Calculated properties

When an ordered monolayer of the thiol C6HF5S (R-SH → RS* + H*, R = pentafluorophenyl, H* on a surface anion) on bare Cu2O(111) (2.15 molecules per nm², 2 per cell) is calculated with BEEF-vdW on rev-vdW-DF2 geometries (remark: not checked against measurements; a non-stoichiometric surface may be more stable; includes a rearrangement of the surface), the reaction energy per molecule relative to the uncoated surface and gas-phase molecules (negative = favorable) is -1.89 eV.
We ran optB88-vdW on rev-vdW-DF2 geometries on an ordered monolayer of the phosphonic acid C8H19O3P (R-PO(OH)2 → RPO3* + H2, R = octyl) on (110) face of bare molybdenum (4.77 molecules per nm², 1 per cell) (remark: not checked against measurements) and found that its reaction energy per molecule relative to the uncoated surface and gas-phase molecules (negative = favorable) is -4.17 eV.